Simulation summary

| crystal | symmetry | system | theory | remark | result |
|---|---|---|---|---|---|
| wurtzite GaN | - | Rh_i, defect charge 0, electron spin 1/2, point symmetry ~C1 | DD-PBE0 on HSE06 geometries | - | net spin on all the Ga atoms 0.03 electrons; net spin on all the N atoms 0.39 electrons; net spin on all the Rh atoms 0.58 electrons |
| beta-Ga2O3 | C2/m | Ge on Ga's site next to interstitial O, charge 0, spin 1/2, on the Ga site with 4 O at a mean 1.84 Å, about C1 symmetry | r²SCAN on HSE06 geometries | this charge is never the stable one | net spin on all the Ga atoms -0.01 electrons; net spin on all the Ge atoms 0.00 electrons; net spin on all the O atoms 1.01 electrons |
| baddeleyite (ZrO2) | - | Ga_Zr-Si_Zr complex, defect charge 0, electron spin 1/2, point symmetry ~C1 | r²SCAN on HSE06 geometries | a lower, rearranged state exists | net spin on all the Ga atoms 0.00 electrons; net spin on all the O atoms 1.02 electrons; net spin on all the Si atoms -0.01 electrons; net spin on all the Zr atoms -0.02 electrons |